DFT results

crystal & symmetry & method & remark & E$_{f}$ [eV per atom] \\
\hline
SrYRu2Ge2 & P4mm & MS0 & - & -0.60 \\
Na$_{2}$AuH$_{5}$ & I4mm & PBEsol+SOC & doubtful: it includes the strain energy of another functional's geometry & -0.15 \\